DFT results

| Formula | Case | Functional | Remark | Binding energy (positive if bound) relative to interstitial F 5.2 Å into the amorphous Al2O3 (Fermi level at the CBM of GaN) [eV] |
|---|---|---|---|---|
| O vacancy with added F near the Al2O3/GaN(0001) interface | interface 1, GaN (0001) (Ga face)/amorphous Al2O3, d = 4.8 Å into the Al2O3 | HSE06 | one site in one model; not checked against measurements | 0.34 |